DFT results

rhombohedral Na5Ge2 (#166) by SevenNet-0 (machine-learned potential) → modulus of rigidity (Hill average) 4.80 GPa, Young's modulus (Voigt–Reuss–Hill average) 13.13 GPa, second-order elastic constant C11 30.77 GPa, second-order elastic constant C12 14.30 GPa, second-order elastic constant C13 8.99 GPa, second-order elastic constant C33 24.17 GPa
triclinic Na2YAgI5Br (#1) by DFT (PBEsol) → modulus of rigidity (Hill average) 4.31 GPa, Young's modulus (Voigt–Reuss–Hill average) 11.54 GPa, maximum zone-centre phonon frequency ω_max of the modelled cell 191.4 cm-1, Poisson's ratio (Voigt–Reuss–Hill average) 0.339, longitudinal sound speed in the polycrystalline material 2.015 km/s, polycrystalline transverse sound velocity 0.996 km/s
L12 AgCu3 (#221) by HSE06 hybrid DFT → modulus of rigidity (Hill average) 41.42 GPa, Young's modulus (Voigt–Reuss–Hill average) 110.8 GPa, second-order elastic constant C11 141.8 GPa, second-order elastic constant C12 99.38 GPa, second-order elastic constant C44 64.70 GPa, Poisson's ratio (Voigt–Reuss–Hill average) 0.337
CaMgAsH (P4/nmm) by PET-OMAD-S (machine-learned potential) → modulus of rigidity (Hill average) 34.29 GPa, Young's modulus (Voigt–Reuss–Hill average) 82.31 GPa, second-order elastic constant C11 124.6 GPa, second-order elastic constant C12 -8.04 GPa, second-order elastic constant C13 29.67 GPa, second-order elastic constant C33 64.27 GPa
Ag3AsSe4 (P-43m) by DFT (PBEsol) → modulus of rigidity (Hill average) 10.43 GPa, Young's modulus (Voigt–Reuss–Hill average) 29.52 GPa, second-order elastic constant C11 65.25 GPa, second-order elastic constant C12 54.25 GPa, second-order elastic constant C44 15.99 GPa, Poisson's ratio (Voigt–Reuss–Hill average) 0.415
monoclinic In2GaAlSb2AsP (#8) by DFT (PBEsol) → modulus of rigidity (Hill average) 29.84 GPa, Young's modulus (Voigt–Reuss–Hill average) 76.12 GPa, maximum zone-centre phonon frequency ω_max of the modelled cell 347.2 cm-1, excess enthalpy over a mechanical mixture of Cm In2GaAlAs3P and Cm In2GaAlSb3P -0.148 meV per atom, Poisson's ratio (Voigt–Reuss–Hill average) 0.276, empirically estimated Vickers hardness 4.506 GPa
trigonal H2AsPZrO6 (#143) by rVV10 → modulus of rigidity (Hill average) 25.97 GPa, Young's modulus (Voigt–Reuss–Hill average) 60.90 GPa, maximum zone-centre phonon frequency ω_max of the modelled cell 2486 cm-1, excess enthalpy over a mechanical mixture of P-3 H2P2ZrO6 and P-3 H2As2ZrO6 5.077 meV per atom, Poisson's ratio (Voigt–Reuss–Hill average) 0.172
KTlSe3 (Cmc21) by PET-OMAD-S (machine-learned potential) → modulus of rigidity (Hill average) 9.91 GPa, Young's modulus (Voigt–Reuss–Hill average) 25.73 GPa, Poisson's ratio (Voigt–Reuss–Hill average) 0.299, longitudinal sound speed in the polycrystalline material 2.461 km/s, polycrystalline transverse sound velocity 1.319 km/s, θD^el 144.4 K